First-principles data

r2SCAN gives Al4 Au1 Ga1 Sc1 (#123) a crystallographic density Dx of 5.627 g/cm3, a mean nearest-neighbour distance of 2.675 Å, a unit cell dimension a of 4.238 Å, a lattice constant c of 6.893 Å and an average distance from the Au site to its 8 nearest neighbors of 2.592 Å.
HSE06 predicts that Ca1 Se3 Sn2 (#71) (+1.5% shear deformation between [001] and [010]) (remark: doubtful: the cell may not be fully relaxed) has a lowest q = 0 optical phonon frequency ν_opt (minus sign if imaginary) of -36.18 cm-1.
HISS predicts that VFe4AlSi2 (R-3m) (remark: without LO-TO splitting) has a maximum zone-center phonon frequency (no LO-TO splitting) of 428 cm-1.
PBEsol predicts that F6 Pb1 Ru1 (#148) (with the lattice vectors of PbMnF6) has a density of states N(E) averaged over approximately EF ± 0.2 eV of 0.848 states/eV per atom, a degree of spin polarisation around EF of -100 % and a maximum local spin moment of 1.243 μB.
DD-r2SCANH predicts that Pt1 S4 Se2 Sn2 (#156) has a calculated Eg of 1.15 eV.
PBEsol predicts that Al2 Nb1 (#65) has a density of states N(E) averaged over approximately EF ± 0.2 eV of 0.429 states/eV per atom.
PBEsol gives O6 Sr2 Ta1 Tl1 (#225) (remark: doubtful) an electron effective mass of 0.36 m_e.
r2SCAN gives cubic BaF2 (Fm-3m) (-1.6% biaxial strain in the (110) plane) a lowest q = 0 optical phonon frequency ν_opt (minus sign if imaginary) of 188.5 cm-1, a mean phonon thermal conductivity κph at a temperature of 300 K of 9.525 W/m·K and an average lattice thermal conductivity of the isotopically pure crystal at room temperature of 9.558 W/m·K. Experiment gives unstrained BaF2 (Fm-3m) a thermal conductivity of 0.109 W/(cm K) (single crystal, 305 K).
MVS predicts that C3 Si2 Ti1 (#119) (ε_[001] = -0.75%, uniaxial) has a calculated minimum direct energy gap of 1.222 eV.
AM05 predicts that C2 Hf1 Si1 (#186) (remark: doubtful: it includes the strain energy of another functional's geometry) has a heat of formation of -0.03 eV atom⁻¹.
DD-RSH-CAM predicts that S4 Se2 Sn2 Zr1 (#156) (ε_[11-20] = -1.5%, uniaxial) has a calculated minimum direct energy gap of 2.024 eV.
HSE06 predicts that Ba2GeS4 (Ama2) (on the lattice of Ba2SiS4) has a calculated minimum direct energy gap of 3.899 eV.
r2SCAN gives Hg6 S2 Se5 Zn1 (#160) (+3.38% shear deformation between [0001] and [1-100]) a lowest q = 0 optical phonon frequency ν_opt (minus sign if imaginary) of 12.71 cm-1.
rSCAN gives Ba2 O6 Sn1 Ta1 (#123) (4 GPa) a calculated Eg of 0.00 eV.
r2SCAN predicts that Cr1 Zr5 (#65) (remark: without LO-TO splitting) has a maximum zone-center phonon frequency (no LO-TO splitting) of 196 cm-1.
HSE06+D3 predicts that CdI2-type SiS2 (ε_[11-20] = -0.5%, uniaxial) has a unit cell dimension a of 3.256 Å, a lattice constant c of 5.971 Å, a crystallographic density Dx of 2.802 g/cm3, a mean nearest-neighbour distance of 2.283 Å, a minimum distance from S to its nearest neighbors of 2.283 Å and a longest S bond length in the first coordination shell of 2.291 Å. Experiment gives unstrained SiS2 (orthorhombic, Ibam) a density of 2.02 g/cm³.